{"formula": "Mo₃TaS₆Se₂", "sg": "P-6m2, no. 187", "case": "chlorine dopant on a sulfur site (Cl_{S}) (site 3 of 3), on 1 of 18 sublattice sites", "xc": "HSE03", "electronic DOS in a window of about ±0.4 eV centered on the Fermi energy [states/eV per atom]": 0.283}
{"formula": "Al₃Ni₄Hf", "sg": "R-3m, no. 166", "case": "neutral nickel-on-hafnium antisite (Ni_{Hf}), 32-site supercell, all Δμ = 0 relative to the elemental phases", "xc": "PET-OMat-S (machine-learned potential)", "formation enthalpy [eV]": 1.07}
{"formula": "ZrY₅N₆(0 1 0) slab", "sg": "C2/m, no. 12", "case": "15.3 Å slab", "xc": "SevenNet-0 (machine-learned potential)", "surface energy σ [J/m2]": 1.48}
{"formula": "CrUO₄(0 0 1) slab", "sg": "P2₁/c, no. 14", "case": "10.7 Å slab", "xc": "PBEsol", "net spin moment [μB/atom]": 0.67}